Simulation summary

| Crystal | Space group | System | Functional | Result |
|---|---|---|---|---|
| SrIn5 | P6/mmm | +3.38% shear strain between [11-20] and [0001] | r2SCAN meta-GGA | mean distance to the nearest neighbour 3.152 Å; shortest distance from In to its first shell of neighbours 3.005 Å; longest distance from In to its first shell of neighbours 3.934 Å |
| AgAlCl3Br | P1 | on the lattice of AgGaCl3Br | r2SCAN meta-GGA | mean distance to the nearest neighbour 2.256 Å; mean distance from the Al site to its 4 nearest neighbours 2.193 Å |
| trigonal AlInWO6 | P312 | +2% biaxial strain in the (10-10) plane, other dimensions held | r2SCAN meta-GGA | mean distance to the nearest neighbour 1.968 Å; shortest distance from O to its first shell of neighbours 1.939 Å; longest distance from O to its first shell of neighbours 2.177 Å |
| tetragonal TlPd5As | P4/mmm | on the lattice of CdPd5As | r2SCAN meta-GGA | mean distance to the nearest neighbour 2.581 Å; mean distance from the Tl site to its 12 nearest neighbours 2.858 Å |
| rhombohedral Be3CdSeTe3 | R3m | on the lattice of Be3ZnSeTe3 | r2SCAN meta-GGA | mean distance to the nearest neighbour 2.369 Å; mean distance from the Cd site to its 4 nearest neighbours 2.696 Å |
| orthorhombic PdNi2AgSn2 | Cmmm | +2.4% biaxial strain in the (100) plane, other dimensions held | r2SCAN meta-GGA | mean distance to the nearest neighbour 2.674 Å; shortest distance from Pd to its first shell of neighbours 2.734 Å; longest distance from Pd to its first shell of neighbours 2.745 Å |
| monoclinic ScNbO4 | P2/c | on the lattice of AlNbO4 | r2SCAN meta-GGA | mean distance to the nearest neighbour 1.885 Å; mean distance from the Sc site to its 6 nearest neighbours 2.023 Å |
| CsRbCd2P2 | P4mm | +1.6% biaxial strain in the (001) plane, other dimensions held | HSE06 hybrid DFT | mean distance to the nearest neighbour 3.018 Å; shortest distance from P to its first shell of neighbours 2.744 Å; longest distance from P to its first shell of neighbours 2.760 Å |